Computed values

compound	space group	functional	f-electron excitation energy to the unoccupied bands in the Hubbard-I approximation [eV]
BrCGd2	R-3m	PBEsol	7.8
B24UZr	R-3m	PBEsol	3.2
LaEuAsSe	P4/mmm	PBEsol	1.2
samarium sesquioxide	Cmc2_1	PBEsol	6.5
Bi4O9Sm2	P2_12_12	PBEsol	6.3
EuLaPd6	P4/mmm	PBEsol	6.0
AlEuHSi	P3m1	PBEsol	1.2